Computed values

V3SBr7 [Cm]
functional: r²SCAN+U+rVV10
dNN(V–S): 2.34 Å
dNN(V–Br): 2.52 Å

GdDyBr6 [C2]
functional: r²SCAN+rVV10
Gd local moment (Dy 4f moments not included): 6.97 μB

ZrIrCu4 [F-43m]
functional: r2SCAN
reflectivity (450 nm): 57 %
reflectivity (550 nm): 53 %
reflectivity (633 nm): 47 %
reflectivity (650 nm): 46 %

La6C3F2 [C2/m]
functional: r2SCAN
La 5d PDOS at EF (states/eV/La atom): 0.66
La 4f PDOS at EF (states/eV/La atom): 0.060
C 2p PDOS at EF (states/eV/C atom): 0.066
F 2p PDOS at EF (states/eV/F atom): 0.022

BaNiPuO6 [P21/c]
functional: r²SCAN+U
hull distance: 108 meV atom⁻¹
ρ: 6.42 g/cm3
formation energy E_f calculated with spin–orbit coupling (SOC): -2.326 eV per atom

La3Pd12Sn [P4/mmm]
functional: r2SCAN
DOS at the Fermi level: 0.23 per eV per atom

Ba7Au4P [Cm]
functional: r2SCAN
dNN(Ba–P): 3.16 Å
dNN(Ba–Au): 3.25 Å

Eu2NbVO6 [P21/c]
functional: r²SCAN+U
heat of formation: -3.18 eV per atom